First-principles data

Ga3Pd4Sc (R-3m) | r²SCAN | orbital-resolved DOS at EF for Sc 3d (eV⁻¹ per Sc atom): 0.58 | orbital-resolved DOS at EF for Pd 4d (eV⁻¹ per Pd atom): 0.22 | orbital-resolved DOS at EF for Ga 4s (eV⁻¹ per Ga atom): 0.083 | orbital-resolved DOS at EF for Ga 4p (eV⁻¹ per Ga atom): 0.34
Sc6MgIn (P4/mmm) | r²SCAN | orbital-resolved DOS at EF for Sc 3d (eV⁻¹ per Sc atom): 0.99 | orbital-resolved DOS at EF for In 5s (eV⁻¹ per In atom): 0.010 | orbital-resolved DOS at EF for In 5p (eV⁻¹ per In atom): 0.15
BaPd2In2 (P4/nmm) | r²SCAN | orbital-resolved DOS at EF for Ba 5d (eV⁻¹ per Ba atom): 0.55 | orbital-resolved DOS at EF for Pd 4d (eV⁻¹ per Pd atom): 0.20 | orbital-resolved DOS at EF for In 5s (eV⁻¹ per In atom): 0.068 | orbital-resolved DOS at EF for In 5p (eV⁻¹ per In atom): 0.69
Sn5Te7 (P-3m1) | r2SCAN+rVV10 | orbital-resolved DOS at EF for Sn 5s (eV⁻¹ per Sn atom): 0.28 | orbital-resolved DOS at EF for Sn 5p (eV⁻¹ per Sn atom): 0.12 | orbital-resolved DOS at EF for Te 5s (eV⁻¹ per Te atom): 0.011 | orbital-resolved DOS at EF for Te 5p (eV⁻¹ per Te atom): 0.51
SnRhBa4 (C2/c) | r²SCAN | orbital-resolved DOS at EF for Ba 5d (eV⁻¹ per Ba atom): 0.35 | orbital-resolved DOS at EF for Rh 4d (eV⁻¹ per Rh atom): 0.17 | orbital-resolved DOS at EF for Sn 5s (eV⁻¹ per Sn atom): 0.009 | orbital-resolved DOS at EF for Sn 5p (eV⁻¹ per Sn atom): 0.22
Rh7Y3As4 (C2/m) | r²SCAN | orbital-resolved DOS at EF for Y 4d (eV⁻¹ per Y atom): 0.41 | orbital-resolved DOS at EF for Rh 4d (eV⁻¹ per Rh atom): 0.71 | orbital-resolved DOS at EF for As 4s (eV⁻¹ per As atom): 0.019 | orbital-resolved DOS at EF for As 4p (eV⁻¹ per As atom): 0.36
Ta2NbB4 (Immm) | r²SCAN | orbital-resolved DOS at EF for Ta 5d (eV⁻¹ per Ta atom): 0.45 | orbital-resolved DOS at EF for Nb 4d (eV⁻¹ per Nb atom): 0.54 | orbital-resolved DOS at EF for B 2p (eV⁻¹ per B atom): 0.069
ZrCuTlTe2S (Cmcm) | r2SCAN+rVV10 | orbital-resolved DOS at EF for Tl 6s (eV⁻¹ per Tl atom): 0.00 | orbital-resolved DOS at EF for Tl 6p (eV⁻¹ per Tl atom): 0.002 | orbital-resolved DOS at EF for Cu 3d (eV⁻¹ per Cu atom): 0.009 | orbital-resolved DOS at EF for Zr 4d (eV⁻¹ per Zr atom): 0.039 | orbital-resolved DOS at EF for Te 5s (eV⁻¹ per Te atom): 0.00 | orbital-resolved DOS at EF for Te 5p (eV⁻¹ per Te atom): 0.016
Ga2CuNb (P4/mmm) | r²SCAN | orbital-resolved DOS at EF for Nb 4d (eV⁻¹ per Nb atom): 0.51 | orbital-resolved DOS at EF for Cu 3d (eV⁻¹ per Cu atom): 0.066 | orbital-resolved DOS at EF for Ga 4s (eV⁻¹ per Ga atom): 0.014 | orbital-resolved DOS at EF for Ga 4p (eV⁻¹ per Ga atom): 0.085
In3SbTe2 (P-3m1) | r2SCAN+rVV10 | orbital-resolved DOS at EF for In 5s (eV⁻¹ per In atom): 0.16 | orbital-resolved DOS at EF for In 5p (eV⁻¹ per In atom): 0.13 | orbital-resolved DOS at EF for Sb 5s (eV⁻¹ per Sb atom): 0.015 | orbital-resolved DOS at EF for Sb 5p (eV⁻¹ per Sb atom): 0.21 | orbital-resolved DOS at EF for Te 5s (eV⁻¹ per Te atom): 0.019 | orbital-resolved DOS at EF for Te 5p (eV⁻¹ per Te atom): 0.16
AlPtEr (Pnma) | r²SCAN | orbital-resolved DOS at EF for Er 5d (eV⁻¹ per Er atom): 0.50 | orbital-resolved DOS at EF for Pt 5d (eV⁻¹ per Pt atom): 0.14 | orbital-resolved DOS at EF for Al 3p (eV⁻¹ per Al atom): 0.38
Ir3Sc5Y2 (Cmc21) | r²SCAN | orbital-resolved DOS at EF for Y 4d (eV⁻¹ per Y atom): 1.14 | orbital-resolved DOS at EF for Sc 3d (eV⁻¹ per Sc atom): 0.98 | orbital-resolved DOS at EF for Ir 5d (eV⁻¹ per Ir atom): 0.22
Ag2Y2Ge3 (Cmcm) | r²SCAN | orbital-resolved DOS at EF for Y 4d (eV⁻¹ per Y atom): 0.42 | orbital-resolved DOS at EF for Ag 4d (eV⁻¹ per Ag atom): 0.045 | orbital-resolved DOS at EF for Ge 4s (eV⁻¹ per Ge atom): 0.022 | orbital-resolved DOS at EF for Ge 4p (eV⁻¹ per Ge atom): 0.17
Fe2WB (Cmcm) | r²SCAN | orbital-resolved DOS at EF for W 5d (eV⁻¹ per W atom): 0.51 | orbital-resolved DOS at EF for Fe 3d (eV⁻¹ per Fe atom): 0.49 | orbital-resolved DOS at EF for B 2p (eV⁻¹ per B atom): 0.12
CaRhPd (Imma) | r²SCAN | orbital-resolved DOS at EF for Ca 3d (eV⁻¹ per Ca atom): 0.11 | orbital-resolved DOS at EF for Rh 4d (eV⁻¹ per Rh atom): 1.06 | orbital-resolved DOS at EF for Pd 4d (eV⁻¹ per Pd atom): 0.41
V3W2Mo3 (Immm) | r²SCAN | orbital-resolved DOS at EF for V 3d (eV⁻¹ per V atom): 0.56 | orbital-resolved DOS at EF for W 5d (eV⁻¹ per W atom): 0.28 | orbital-resolved DOS at EF for Mo 4d (eV⁻¹ per Mo atom): 0.25
Mg6BaSi2 (P4/mmm) | r²SCAN | orbital-resolved DOS at EF for Ba 5d (eV⁻¹ per Ba atom): 0.48 | orbital-resolved DOS at EF for Si 3p (eV⁻¹ per Si atom): 0.24
BiCa5 (Cmmm) | r²SCAN | orbital-resolved DOS at EF for Ca 3d (eV⁻¹ per Ca atom): 0.52 | orbital-resolved DOS at EF for Bi 6s (eV⁻¹ per Bi atom): 0.007 | orbital-resolved DOS at EF for Bi 6p (eV⁻¹ per Bi atom): 0.13
TaNbIrPt (Pmmm) | r²SCAN | orbital-resolved DOS at EF for Ta 5d (eV⁻¹ per Ta atom): 0.75 | orbital-resolved DOS at EF for Nb 4d (eV⁻¹ per Nb atom): 0.94 | orbital-resolved DOS at EF for Ir 5d (eV⁻¹ per Ir atom): 0.33 | orbital-resolved DOS at EF for Pt 5d (eV⁻¹ per Pt atom): 0.20
In2PdMg5 (I4/mmm) | r²SCAN | orbital-resolved DOS at EF for Pd 4d (eV⁻¹ per Pd atom): 0.13 | orbital-resolved DOS at EF for In 5s (eV⁻¹ per In atom): 0.098 | orbital-resolved DOS at EF for In 5p (eV⁻¹ per In atom): 0.36
Mn6La2SrGe6 (I4/mmm) | r²SCAN | orbital-resolved DOS at EF for Sr 4d (eV⁻¹ per Sr atom): 0.22 | orbital-resolved DOS at EF for La 5d (eV⁻¹ per La atom): 0.51 | orbital-resolved DOS at EF for La 4f (eV⁻¹ per La atom): 0.096 | orbital-resolved DOS at EF for Mn 3d (eV⁻¹ per Mn atom): 0.50 | orbital-resolved DOS at EF for Ge 4s (eV⁻¹ per Ge atom): 0.028 | orbital-resolved DOS at EF for Ge 4p (eV⁻¹ per Ge atom): 0.23
PtSc3N (Pm-3m) | r²SCAN | orbital-resolved DOS at EF for Sc 3d (eV⁻¹ per Sc atom): 0.64 | orbital-resolved DOS at EF for Pt 5d (eV⁻¹ per Pt atom): 0.23 | orbital-resolved DOS at EF for N 2p (eV⁻¹ per N atom): 0.025
Pd2Sc (C2/m) | r²SCAN | orbital-resolved DOS at EF for Sc 3d (eV⁻¹ per Sc atom): 0.61 | orbital-resolved DOS at EF for Pd 4d (eV⁻¹ per Pd atom): 0.11
Ni2PaCaP2 (P-3m1) | r²SCAN | orbital-resolved DOS at EF for Ca 3d (eV⁻¹ per Ca atom): 0.27 | orbital-resolved DOS at EF for Pa 6d (eV⁻¹ per Pa atom): 0.88 | orbital-resolved DOS at EF for Pa 5f (eV⁻¹ per Pa atom): 0.96 | orbital-resolved DOS at EF for Ni 3d (eV⁻¹ per Ni atom): 0.37 | orbital-resolved DOS at EF for P 3p (eV⁻¹ per P atom): 0.14
Sr3Pd4In2 (C2/m) | r²SCAN | orbital-resolved DOS at EF for Sr 4d (eV⁻¹ per Sr atom): 0.38 | orbital-resolved DOS at EF for Pd 4d (eV⁻¹ per Pd atom): 0.19 | orbital-resolved DOS at EF for In 5s (eV⁻¹ per In atom): 0.061 | orbital-resolved DOS at EF for In 5p (eV⁻¹ per In atom): 0.79
Zn5Rh2 (Pbam) | r²SCAN | orbital-resolved DOS at EF for Rh 4d (eV⁻¹ per Rh atom): 0.45 | orbital-resolved DOS at EF for Zn 3d (eV⁻¹ per Zn atom): 0.007
Ir6NbTi5 (Immm) | r²SCAN | orbital-resolved DOS at EF for Ti 3d (eV⁻¹ per Ti atom): 0.54 | orbital-resolved DOS at EF for Nb 4d (eV⁻¹ per Nb atom): 0.86 | orbital-resolved DOS at EF for Ir 5d (eV⁻¹ per Ir atom): 0.22
ZrSc3Ge2C2 (P3m1) | r²SCAN | orbital-resolved DOS at EF for Sc 3d (eV⁻¹ per Sc atom): 0.21 | orbital-resolved DOS at EF for Zr 4d (eV⁻¹ per Zr atom): 0.40 | orbital-resolved DOS at EF for Ge 4s (eV⁻¹ per Ge atom): 0.016 | orbital-resolved DOS at EF for Ge 4p (eV⁻¹ per Ge atom): 0.25 | orbital-resolved DOS at EF for C 2p (eV⁻¹ per C atom): 0.027
La5Pd (Cmmm) | r²SCAN | orbital-resolved DOS at EF for La 5d (eV⁻¹ per La atom): 1.15 | orbital-resolved DOS at EF for La 4f (eV⁻¹ per La atom): 0.13 | orbital-resolved DOS at EF for Pd 4d (eV⁻¹ per Pd atom): 0.18
Zn3Pt12W (P4/mmm) | r²SCAN | orbital-resolved DOS at EF for W 5d (eV⁻¹ per W atom): 1.07 | orbital-resolved DOS at EF for Pt 5d (eV⁻¹ per Pt atom): 0.81 | orbital-resolved DOS at EF for Zn 3d (eV⁻¹ per Zn atom): 0.013
Nb5Si2Sb (I4/mcm) | r²SCAN | orbital-resolved DOS at EF for Nb 4d (eV⁻¹ per Nb atom): 0.70 | orbital-resolved DOS at EF for Si 3p (eV⁻¹ per Si atom): 0.082 | orbital-resolved DOS at EF for Sb 5s (eV⁻¹ per Sb atom): 0.010 | orbital-resolved DOS at EF for Sb 5p (eV⁻¹ per Sb atom): 0.069
Au6Sr2Si3 (P-62m) | r²SCAN | orbital-resolved DOS at EF for Sr 4d (eV⁻¹ per Sr atom): 0.45 | orbital-resolved DOS at EF for Au 5d (eV⁻¹ per Au atom): 0.13 | orbital-resolved DOS at EF for Si 3p (eV⁻¹ per Si atom): 0.65